Calculated properties

r2SCAN run on near-interfacial H_i defect in an a-Al2O3/a-InGa3Zn2O8 stack, 0.1 Å from interface 2 in a-InGa3Zn2O8, bonded to 1 O for q = +1 and to 1 Ga + 1 In for q = -1 (remark: one site in one model; shallow levels aren't counted; includes a wider rearrangement of the stack) finished: most stable charge state over the full EF range of the a-InGa3Zn2O8 bandgap = 1 e
TASK run on near-interface W_Ga plus H in an a-HfO2/a-InGa3Zn2O8 stack, z = 1.5 Å into amorphous InGa3Zn2O8, with z = 0 at interface 1 (remark: one site in one model; shallow levels aren't counted; includes a wider rearrangement of the stack) finished: most stable charge state over the full EF range of the a-InGa3Zn2O8 bandgap = 4 e